cubic Cu2YMg [Fm-3m] by DFT-HSE06 -> compression modulus 68 GPa
triclinic NbTa3As4O4 [P1] by DFT-HSE06 -> V/N 15.5 Å³ per atom
reidite (ZrSiO4) [I41/a], at 15 GPa by DFT-r2SCAN -> theoretical band gap Eg 4.98 eV [experiment: ZrSiO4 (body-centred tetragonal, I41/amd) at ambient pressure: band gap = 6.5 eV (approximate experimental value)]
monoclinic Hg3PbTeSe3 [Cm], using the CdHg3TeSe3 cell parameters by DFT-r2SCAN -> lowest zone-center optical phonon frequency (negative if imaginary) 24.36 cm^-1
orthorhombic GaIn4BP6 [C222] by DFT-r2SCAN -> CBM effective mass 0.14 mₑ
triclinic In2Al3P4Sb [P1] by DFT-PBEsol -> calculated Vickers hardness (empirical relation) 5.495 GPa, polycrystalline longitudinal sound velocity 5.555 km s⁻¹, polycrystalline transverse sound velocity 3.062 km s⁻¹, elastic Debye temperature θD 353.2 K
orthorhombic Ga2SeS2 [Imm2] by DD-r2SCANH -> theoretical band gap Eg 2.11 eV
SiGe [Pmm2] by r2SCAN+rVV10 -> theoretical band gap Eg 0.71 eV [experiment: Si0.5Ge0.5 (alloy, amorphous): optical gap = 1.43 eV (film, hydrogenated a-Si,Ge:H, about 50 at.% Ge, magnetron sputtered, Tauc plot)]
orthorhombic SnMgS3 [Pnma] by DFT-PBEsol -> lowest zone-center optical phonon frequency (negative if imaginary) -105.3 cm^-1
cubic ordered InAs0.25P0.75 [Pm-3m], ε_[110] = +2%, uniaxial by DFT-r2SCAN -> density of states within about 0.2 eV of the Fermi energy 0.556 states/eV per atom, strain energy per atom 2.502 meV per atom, σ (uniaxial, tension positive) 1.852 GPa
monoclinic Al3Ga2O8 [C2/m], -1% biaxial strain parallel to (010) by DFT-PBEsol -> lowest zone-center optical phonon frequency (negative if imaginary) 154.7 cm^-1
Fr2Li3IBr4 [Cm] by r2SCAN+D3(BJ)-ATM -> E_form -1.92 eV atom⁻¹
rhombohedral Mg3N2 [R-3c] by DFT-r2SCAN -> V/N 12.0 Å³ per atom
orthorhombic AuPd4 [Immm], +1.5% biaxial (010) strain at constant perpendicular cell length by DFT-r2SCAN -> average distance from each atom to its closest neighbor 2.795 Å, smallest first-neighbour distance of palladium 2.786 Å, longest Pd–X distance (X = first-shell neighbor) 2.929 Å
VRh [Cmmm] by DFT-r2SCAN -> lowest zone-center optical phonon frequency (negative if imaginary) 142.4 cm^-1
orthorhombic HfSnO4 [Pmmm] by MACE-MPA-0+D3(BJ) (machine-learned potential) -> lowest zone-center optical phonon frequency (negative if imaginary) 60.11 cm^-1